First-principles data

Q: What does DFT-r2SCAN give for Sr2NiPt4Sn3 in P-4m2?
A: The electric field gradient (EFG) V_zz at strontium nuclei is 0.97 ×10²¹ V/m², the quadrupole asymmetry parameter for strontium is 0.39, the abs(C_Q) for Sr is 7.15 MHz and the highest-frequency Sr NQR line is 1.18 MHz.

Task: estimate the DFT-r2SCAN result for HfPd3Zn2 in P-3m1.
Answer: Hf 5d orbital occupancy per atom 3.0, mean energy of the filled hafnium 5d states measured from the Fermi level -3.20 eV, Pd 4d orbital occupancy per atom 9.4, mean energy of the filled palladium 4d states measured from the Fermi level -3.66 eV, Zn 3d orbital occupancy per atom 10 and mean energy of the filled zinc 3d states measured from the Fermi level -7.43 eV

Q: What does DFT-HSE06 give for F6FeGa in R-3, rhombohedral?
A: The calculated minimum direct energy gap is 5.28 eV.

Task: estimate the DFT-r2SCAN result for AlSc5 in Cmmm, orthorhombic.
Answer: plasma energy 1.37 eV, root-mean-square Fermi velocity 1.84 ×10⁵ m/s, bulk resistivity × electron mean free path 53.0 ×10⁻¹⁶ Ω m², lowest Drude plasma frequency 1.25 eV, Drude plasma energy (maximum over directions) 1.43 eV and best-axis ρλ 50.9 ×10⁻¹⁶ Ω m²